DFT-PBEsol gives OsSn₂ (I4/mcm) (+3% strain applied along the [100] axis) a computed Eg of 0.0 eV.
M06-2X predicts that CdI2-type S₂Si (P = 4 GPa) has a computed Eg of 4.4 eV.